Calculated properties

Q: What does r²SCAN give for Pb substituting for Si (Pb_Si) in ScAl2Si [I-4m2] (20% Pb)?
A: The density of states N(E) averaged over approximately EF ± 0.4 eV is 0.348 states/eV per atom.

Task: estimate the HSE06 result for a neutral P vacancy (V_P) (4-fold site) in Sr3Ag2Zn2P4 [P-3m1] (33-atom cell).
Answer: density of states N(E) averaged over approximately EF ± 0.4 eV 0.121 states/eV per atom

Task: estimate the r²SCAN result for Co substituting for Pt (Co_Pt) (next to 5 Al and 7 Pt) in Pt5Al3 [Pbam] (1 in 20).
Answer: density of states N(E) averaged over approximately EF ± 0.4 eV 0.281 states/eV per atom

Task: estimate the rVV10 result for neutral interstitial Xe (Xe_i) in Ru2Cl5I [Amm2] (32-atom cell).
Answer: density of states N(E) averaged over approximately EF ± 0.4 eV 0.679 states/eV per atom

Q: What does HSE06 give for Cd substituting for Al in gamma-TiAl [P4/mmm] (1 in 16)?
A: The density of states N(E) averaged over approximately EF ± 0.4 eV is 0.602 states/eV per atom.

Task: estimate the r2SCAN+SOC result for LaCo2BP [I4mm].
Answer: density of states N(E) averaged over approximately EF ± 0.4 eV 0.566 states/eV per atom

Q: What does PBEsol give for Ca4Cu [Pm-3m] (remark: doubtful)?
A: The density of states N(E) averaged over approximately EF ± 0.4 eV is 1.053 states/eV per atom.

Task: estimate the mBEEF result for a neutral Hf vacancy (V_Hf) in HfTaW2Si2 [Fmm2] (36-atom cell).
Answer: density of states N(E) averaged over approximately EF ± 0.4 eV 0.646 states/eV per atom